Computed values

zincblende indium(III) phosphide in F-43m, #216, Be–P defect pair (Be(In)–P(In)), charge +1, Cs symmetry, local vibrational mode: the 13th highest of 14 found about its light atoms, in a phonon gap by DFT (r2SCAN) (remark: further local modes may be missing; the cell may be too small) → angle of the motion from a ⟨110⟩ direction (for the defect's P) 9 degrees